Simulation summary

We ran r²SCAN+rVV10 on In4AlP4As (R3m) and found that its hole effective mass (harmonic mean over directions) is 0.202 m₀. When orthorhombic C₂H₆S₂ (P2₁2₁2₁) (strained +3% in shear between [100] and [010]) is calculated with rVV10, the hole effective mass (harmonic mean over directions) is 3.994 m₀, the energy difference ΔE with respect to the unstrained lattice is 0.199 meV atom⁻¹ and the shear stress is 0.207 GPa. When CdSnCl6 (P312) is calculated with r2SCAN, the hole effective mass (harmonic mean over directions) is 1.344 m₀, the shear modulus (VRH average) is 15.64 GPa, the Young's modulus E in the Hill approximation is 40.96 GPa, the elastic modulus C11 is 54.81 GPa and the elastic modulus C12 is 24.14 GPa. When cubic NpCs₂Cl₆ (Fm3̄m) is calculated with r2SCAN (remark: doubtful), the hole effective mass (harmonic mean over directions) is 5.590 m₀. When triclinic C₁₀H₂₄Cu₂N₄O₈ (P1̄) (pressurized to 0.5 GPa) is calculated with HSE06+D3(BJ) (remark: not the ground state; doubtful), the hole effective mass (harmonic mean over directions) is 2.638 m₀. When tetragonal PbAgSeF (P4/nmm) is calculated with optB88-vdW, the hole effective mass (harmonic mean over directions) is 0.603 m₀. We ran PBEsol+D3(BJ) on tetragonal NaClF (I4/mmm) (-1.6% (110) biaxial strain) and found that its hole effective mass (harmonic mean over directions) is 1.742 m₀. When C18H15NO2 (P21) (at 1.5 GPa) is calculated with r²SCAN+D4, the hole effective mass (harmonic mean over directions) is 4.736 m₀. When orthorhombic MgPb₂Se₃ (Immm) is calculated with EV93, the hole effective mass (harmonic mean over directions) is 0.236 m₀. We ran LDA on tetragonal CdAgPS₄ (I4̄) and found that its hole effective mass (harmonic mean over directions) is 0.745 m₀, its shear modulus (VRH average) is 13.39 GPa, its Young's modulus E in the Hill approximation is 36.32 GPa, its elastic modulus C11 is 54.40 GPa and its elastic modulus C12 is 27.77 GPa. We ran r²SCAN+D4 on C6FI2N3O6 (C2) (at 0.5 GPa) and found that its hole effective mass (harmonic mean over directions) is 4.388 m₀. When trigonal YbCl₂ (P3̄m1) is calculated with TM (remark: 4f levels left out), the hole effective mass (harmonic mean over directions) is 1.540 m₀.